Simulation summary

- scheelite-type LuVO4 (I41/a): DFT-PBEsol C44 58.72 GPa, ν_H 0.331, longitudinal sound velocity v_l (polycrystalline) 5.848 km s⁻¹, polycrystalline transverse sound velocity 2.939 km s⁻¹, Debye characteristic temperature from elastic data 438.1 K
- CuHfP (P-6m2): MACE-MPA-0 (machine-learned potential) C44 100.6 GPa, ν_H 0.285, longitudinal sound velocity v_l (polycrystalline) 5.285 km s⁻¹, polycrystalline transverse sound velocity 2.900 km s⁻¹, Debye characteristic temperature from elastic data 391.6 K
- Co2NbSi3 (P-4m2): PET-OMat-S (machine-learned potential) C44 27.38 GPa, ν_H 0.366, longitudinal sound velocity v_l (polycrystalline) 6.333 km s⁻¹, polycrystalline transverse sound velocity 2.908 km s⁻¹, Debye characteristic temperature from elastic data 403.9 K
- CGeW2 (R3m): SevenNet-0 (machine-learned potential) C44 26.94 GPa, ν_H 0.399, longitudinal sound velocity v_l (polycrystalline) 3.807 km s⁻¹, polycrystalline transverse sound velocity 1.560 km s⁻¹, Debye characteristic temperature from elastic data 222.3 K
- SSeTe2Zn4 (I-42m): revPBE0 C44 35.31 GPa, ω_max(Γ) of the simulation cell 265.9 cm⁻¹, ν_H 0.285, longitudinal sound velocity v_l (polycrystalline) 4.187 km s⁻¹, polycrystalline transverse sound velocity 2.294 km s⁻¹, Debye characteristic temperature from elastic data 258.5 K
- CuIn4Ni (P4/mmm): SevenNet-0 (machine-learned potential) C44 17.98 GPa, ν_H 0.384, longitudinal sound velocity v_l (polycrystalline) 3.509 km s⁻¹, polycrystalline transverse sound velocity 1.522 km s⁻¹, Debye characteristic temperature from elastic data 186.0 K
- AlCoIrSc (F-43m): DFT-PBEsol C44 105.3 GPa, ν_H 0.269, longitudinal sound velocity v_l (polycrystalline) 5.749 km s⁻¹, polycrystalline transverse sound velocity 3.230 km s⁻¹, Debye characteristic temperature from elastic data 445.2 K
- AgAlGeS4 (I-4): MACE-MPA-0 (machine-learned potential) C44 22.69 GPa, ω_max(Γ) of the simulation cell 417.7 cm⁻¹, ν_H 0.284, longitudinal sound velocity v_l (polycrystalline) 4.053 km s⁻¹, polycrystalline transverse sound velocity 2.227 km s⁻¹, Debye characteristic temperature from elastic data 261.0 K
- In2LiPt (Fm-3m): DFT-PBEsol C44 62.39 GPa, ν_H 0.341, longitudinal sound velocity v_l (polycrystalline) 3.757 km s⁻¹, polycrystalline transverse sound velocity 1.847 km s⁻¹, Debye characteristic temperature from elastic data 239.0 K
- BeS4Zn3 (P-43m): DFT-PBEsol C44 54.19 GPa, ν_H 0.291, longitudinal sound velocity v_l (polycrystalline) 5.937 km s⁻¹, polycrystalline transverse sound velocity 3.221 km s⁻¹, Debye characteristic temperature from elastic data 409.4 K
- CsNa2RbS2 (P4mm): PET-MAD-S 1.6 (machine-learned potential) C44 10.63 GPa, ν_H 0.276, longitudinal sound velocity v_l (polycrystalline) 3.546 km s⁻¹, polycrystalline transverse sound velocity 1.974 km s⁻¹, Debye characteristic temperature from elastic data 213.4 K
- MnNi5 (P4/mmm): MACE-MPA-0 (machine-learned potential) (remark: not the ground state) C44 124.2 GPa, ν_H 0.279, longitudinal sound velocity v_l (polycrystalline) 5.746 km s⁻¹, polycrystalline transverse sound velocity 3.179 km s⁻¹, Debye characteristic temperature from elastic data 471.7 K
- ScNiSn (F-43m): DFT (LDA) C44 37.22 GPa, ν_H 0.321, longitudinal sound velocity v_l (polycrystalline) 5.124 km s⁻¹, polycrystalline transverse sound velocity 2.633 km s⁻¹, Debye characteristic temperature from elastic data 334.0 K
- CsHg4P2As (P4/mmm): SevenNet-0+D3(BJ) (machine-learned potential) C44 2.05 GPa, ν_H 0.422, longitudinal sound velocity v_l (polycrystalline) 1.963 km s⁻¹, polycrystalline transverse sound velocity 0.720 km s⁻¹, Debye characteristic temperature from elastic data 80.97 K
- Al3AsGaSb3 (R3m): MACE-MPA-0 (machine-learned potential) C44 22.90 GPa, ν_H 0.294, estimated Vickers hardness (empirical correlation) 3.951 GPa, longitudinal sound velocity v_l (polycrystalline) 4.532 km s⁻¹, polycrystalline transverse sound velocity 2.448 km s⁻¹, Debye characteristic temperature from elastic data 267.6 K
- NbRu2Ti (P4/mmm): PET-OMAD-S (machine-learned potential) C44 78.08 GPa, ν_H 0.361, longitudinal sound velocity v_l (polycrystalline) 5.752 km s⁻¹, polycrystalline transverse sound velocity 2.684 km s⁻¹, Debye characteristic temperature from elastic data 366.1 K